When ordered Ba0.5Sr0.5CaSb (I4mm, no. 107) is calculated with HISS+SOC, the theoretical energy band gap is 0.50 eV.
When CaPb3Ga4O10 (P1) is calculated with MS-B86bl, the theoretical energy band gap is 1.69 eV.